| formula | space group | case | theory | substitution energy [eV] |
|---|---|---|---|---|
| LaYIrZn | F-43m | Lu substituting for La, 1 in 8 | PET-OMat-S (machine-learned potential) | -0.48 |
| rhombohedral Li₂SrAg₂P₂ | R3̄m | Sn dopant on a P site (Sn_P), 1 in every 8 substituted | GGA-PBEsol | 1.31 |